Simulation summary

When HgTlAlSeTe<sub>3</sub> (P1) is calculated with HSE06, the theoretical electronic band gap is 1.16 eV. When HfRuRhIn (F-43m) is calculated with r2SCAN (remark: doubtful), the electron-phonon coupling constant λ is 0.042 and the electronic mean free path ℓ at room temperature is 61.54 nm. When Ti<sub>4</sub>TaW<sub>3</sub>Al<sub>2</sub> (P4mm) is calculated with r2SCAN, the phonon-induced electrical resistivity parallel to the basal plane at room temperature is 27.15 μΩ·cm, the c-axis resistivity due to electron-phonon scattering at room temperature is 376.9 μΩ·cm, the electron-phonon coupling constant λ is 0.600 and the electronic mean free path ℓ at room temperature is 3.306 nm. We ran LDA on ordered Ga<sub>0.5</sub>Al<sub>0.5</sub>BN<sub>2</sub> (Pm) ((010) plane strained biaxially by -1.5%) and found that its strain energy per atom is 8.324 meV per atom and its half-trace of the in-plane stress tensor (compression negative) is -10.96 GPa. We ran PBEsol on Mg3Pt2Au (P4/mmm) (+1.5% biaxial strain in the (110) plane, other dimensions held) and found that its theoretical electronic band gap is 0.00 eV. We ran HSE06 on Sr2GaO4 (I4/mmm) and found that its G<sub>Hill</sub> is 29.60 GPa, its Hill-averaged Young's modulus is 81.83 GPa, its C<sub>11</sub> is 180.1 GPa, its C<sub>12</sub> is 71.28 GPa, its C<sub>13</sub> is 80.23 GPa and its C<sub>33</sub> is 227.4 GPa. When H4FeO2Br2 (C2/m) is calculated with r2SCAN, the maximum local spin moment is 3.493 μB. When Sn<sub>2</sub>O<sub>3</sub> (C2/m) ((001) plane strained biaxially by +1%) is calculated with evGW0@r2SCAN, the theoretical electronic band gap is 2.66 eV. When GeC<sub>2</sub>N<sub>2</sub>S<sub>2</sub> (P-1) (using the SnC<sub>2</sub>N<sub>2</sub>S<sub>2</sub> cell parameters) is calculated with DD-r2SCANH+SOC, the theoretical electronic band gap is 3.64 eV. When ordered Sn<sub>0.125</sub>Ge<sub>0.125</sub>Si<sub>0.75</sub> (P-42m) ((001) plane strained biaxially by +1.2%) is calculated with PBEsol, the lowest ω<sub>opt</sub>(Γ) (< 0 if imaginary) is 76.97 1/cm. We ran HSE06 on In5As4Sb (R3m) and found that its atomic volume is 29.8 Å^3/atom. We ran AM05 on ordered Mg<sub>0.2</sub>Zn<sub>0.8</sub>S<sub>0.6</sub>Te<sub>0.4</sub> (R3m) and found that its m<sub>e</sub>* is 0.14 m_0. When TiMo<sub>2</sub>GaC<sub>2</sub> (P6<sub>3</sub>/mmc) is calculated with HSE06, the formation energy is -0.52 eV atom⁻¹. When ScYS<sub>3</sub> (R3c) is calculated with PBEsol, the atomic volume is 22.4 Å^3/atom. When BaMgB₂O₅ (#5) is calculated with AK13 (remark: doubtful), the m<sub>e</sub>* is 2.07 m_0. We ran r2SCAN on CsRbLiRhBr<sub>6</sub> (P3m1) ((11-20) plane strained biaxially by +3%) and found that its unit-cell edge length a is 7.629 Å, its c lattice constant is 6.626 Å, its volumetric mass density is 4.098 g/cc, its mean nearest-neighbor separation is 2.760 Å, its smallest first-neighbour distance of lithium is 2.715 Å and its d<sub>max</sub> from Li to its first coordination shell is 2.765 Å.